DFT results

compound	space group	case	functional	result
Ga2AlN3	P3m1, #156	+2% biaxial strain in (0001), no Poisson relaxation	DFT-PBEsol	avg. NN distance r_NN 1.939 Å; minimum distance from Al to its nearest neighbors 1.901 Å; longest Al–X distance (X = first-shell neighbor) 1.945 Å
NbRuGa2	I-4m2, #119	fixed NbRuAl2 cell	DFT-PBEsol	avg. NN distance r_NN 2.754 Å; mean distance d_avg of the 12 nearest atoms from the Ga site 2.766 Å
GaBAsSb	R3m	+2.4% biaxial strain in the (0001) plane, other dimensions held	DFT-r2SCAN	avg. NN distance r_NN 2.256 Å; minimum distance from As to its nearest neighbors 2.091 Å; longest As–X distance (X = first-shell neighbor) 2.091 Å
rock-salt KI	-	fixed RbI cell	DFT-PBEsol	avg. NN distance r_NN 3.647 Å; mean distance d_avg of the 6 nearest atoms from the K site 3.647 Å
RbLaS2	R-3m, #166	fixed KLaS2 cell	DFT-PBEsol	avg. NN distance r_NN 2.957 Å; mean distance d_avg of the 6 nearest atoms from the Rb site 3.255 Å
Ga3P2Sb	Imm2	on the lattice of In3P2Sb	DFT-PBEsol	avg. NN distance r_NN 2.569 Å; mean distance d_avg of the 4 nearest atoms from the Ga site 2.639 Å
GeSi2	P3m1, #156	fixed SnSi2 cell	DFT-PBEsol	avg. NN distance r_NN 2.501 Å; mean distance d_avg of the 4 nearest atoms from the Ge site 2.526 Å
LiBeAs	P4/nmm, #129	fixed LiBeP cell	DFT-PBEsol	avg. NN distance r_NN 2.361 Å; mean distance d_avg of the 4 nearest atoms from the As site 2.276 Å
GeSiC2	P-4m2, #115	+1% uniaxial deformation along [001], cell otherwise fixed	DFT-PBEsol	avg. NN distance r_NN 1.920 Å; minimum distance from C to its nearest neighbors 1.903 Å; longest C–X distance (X = first-shell neighbor) 1.973 Å
Ag	Fm-3m	+1.5% shear strain between [110] and [001]	DFT-PBEsol	avg. NN distance r_NN 2.850 Å; minimum distance from Ag to its nearest neighbors 2.850 Å; longest Ag–X distance (X = first-shell neighbor) 2.881 Å
HfVMoC2	R3m, #160	fixed TiVMoC2 cell	DFT-PBEsol	avg. NN distance r_NN 2.071 Å; mean distance d_avg of the 3 nearest atoms from the Hf site 2.159 Å
LuS	Fm-3m, #225	fixed LaS cell	DFT-PBEsol	avg. NN distance r_NN 2.903 Å; mean distance d_avg of the 6 nearest atoms from the Lu site 2.903 Å
ZnTiO3	R-3	on the lattice of CdTiO3	DFT-PBEsol	avg. NN distance r_NN 1.924 Å; mean distance d_avg of the 6 nearest atoms from the Zn site 2.335 Å
BaGaSnH	P3m1	on the lattice of SrGaSnH	DFT-PBEsol	avg. NN distance r_NN 2.163 Å; mean distance d_avg of the 3 nearest atoms from the Ba site 2.583 Å
InPd2Sb	P-6m2, #187	fixed InCu2Sb cell	DFT-PBEsol	avg. NN distance r_NN 2.584 Å; mean distance d_avg of the 8 nearest atoms from the Pd site 2.636 Å
YN	Fm-3m, #225	fixed ScN cell	DFT-PBEsol	avg. NN distance r_NN 2.236 Å; mean distance d_avg of the 6 nearest atoms from the Y site 2.236 Å
SiC	Cmmm, #65	applied [010]–[100] shear of +6.75%	r2SCAN+D3(BJ)	avg. NN distance r_NN 1.621 Å; minimum distance from C to its nearest neighbors 1.371 Å; longest C–X distance (X = first-shell neighbor) 1.371 Å
AuCu3-type YIn3	Pm-3m, #221	fixed YSn3 cell	DFT-PBEsol	avg. NN distance r_NN 3.285 Å; mean distance d_avg of the 12 nearest atoms from the In site 3.285 Å
Al2SeS	R3m, #160	fixed Ga2SeS cell	rev-vdW-DF2	avg. NN distance r_NN 2.402 Å; mean distance d_avg of the 4 nearest atoms from the Al site 2.445 Å
tetragonal GeO2	-	+1.5% biaxial strain in (001), no Poisson relaxation	DFT-PBEsol	avg. NN distance r_NN 1.891 Å; minimum distance from O to its nearest neighbors 1.891 Å; longest O–X distance (X = first-shell neighbor) 1.957 Å
B2 RhAl	Pm-3m	-1.5% uniaxial strain along [111], other dimensions held	DFT-PBEsol	avg. NN distance r_NN 2.535 Å; minimum distance from Rh to its nearest neighbors 2.535 Å; longest Rh–X distance (X = first-shell neighbor) 2.570 Å
zinc-blende AlAs	F-43m, #216	-3% uniaxial deformation along [111], cell otherwise fixed	DFT-PBEsol	avg. NN distance r_NN 2.420 Å; minimum distance from Al to its nearest neighbors 2.420 Å; longest Al–X distance (X = first-shell neighbor) 2.441 Å
BaSi2	P-3m1	on the lattice of CaSi2	DFT-PBEsol	avg. NN distance r_NN 2.561 Å; mean distance d_avg of the 6 nearest atoms from the Ba site 3.122 Å
Zn3Ga2	R-3m, #166	fixed Li3Ga2 cell	DFT-PBEsol	avg. NN distance r_NN 2.640 Å; mean distance d_avg of the 14 nearest atoms from the Zn site 2.843 Å